{"formula": "TaRhCoZn", "sg": "I-4m2", "case": "neutral Zn-on-Rh antisite, 32-atom cell", "xc": "HSE06", "density of states within about 0.4 eV of the Fermi energy [states/eV per atom]": 0.333}